HSEsol predicts that Ba substituting for Cs in Cs2MnTe2 (C2/c) (1 in 12) has a theoretical max. energy gap near E_F of 2.517 eV, a theoretical energy of the lowest unoccupied state relative to the highest occupied state of 0.073 eV and a maximum local spin moment of 4.429 μ_B.

DFT (PBEsol) predicts that In2GaAlP4 (No. 8) has a theoretical max. energy gap near E_F of 1.131 eV and a theoretical energy of the lowest unoccupied state relative to the highest occupied state of 1.131 eV. In the lab, Al0.25Ga0.25In0.5P (alloy, F-43m) shows a band gap of 2.25 eV (disordered alloy, at direct-indirect crossover composition).

HSE06 hybrid DFT predicts that an In dopant on a Si site in ZnSiO3 (No. 72) (25% In-doped) has a theoretical max. energy gap near E_F of 3.403 eV, a theoretical energy of the lowest unoccupied state relative to the highest occupied state of 0.614 eV, a net spin magnetization integrated over the cell of 1 μ_B and a maximum local spin moment of 0.367 μ_B.

DFT-LDA predicts that Sn3SSeTe (No. 156) has a theoretical max. energy gap near E_F of 0.297 eV and a theoretical energy of the lowest unoccupied state relative to the highest occupied state of 0.297 eV.

DFT-LDA predicts that Pb substituting for Li in RbLiO (P63/mmc) (1 in 8) (remark: doubtful: the moment doesn't fit the electron count, so bands are partly filled on this k-mesh) has a theoretical max. energy gap near E_F of 0.523 eV and a theoretical energy of the lowest unoccupied state relative to the highest occupied state of 0.000 eV.

HSE06@PBE predicts that In2Si2O7 (C2/m) has a theoretical max. energy gap near E_F of 4.442 eV and a theoretical energy of the lowest unoccupied state relative to the highest occupied state of 4.442 eV.

r2SCAN meta-GGA gives a Sr dopant on a La site in A-La2O3 (1-in-12 replacement) a theoretical max. energy gap near E_F of 4.311 eV and a theoretical energy of the lowest unoccupied state relative to the highest occupied state of 0.000 eV. When undoped La2O3 (P-3m1) is measured, the band gap is 6.0 eV (indirect, approximate).

vdW-DF-cx gives a Se dopant on a Br site in CdI2-type MgBr2 (No. 164) (1-in-18 doping, with -0.5% equibiaxial strain parallel to (0001)) a theoretical max. energy gap near E_F of 3.986 eV and a theoretical energy of the lowest unoccupied state relative to the highest occupied state of 0.329 eV. Experimentally, undoped MgBr2 (P-3m1) has a band gap of 8.2 eV.